Simulation summary

Al displaced from its lattice site in GaAs at +2.5% strain | DFT-PBEsol | pair's relaxation volume: 0.834 Å³
Cs1 Nb1 S4 Ta1 in Pm, No. 6 | DFT (r2SCAN) | volume: 24.8 Å³/atom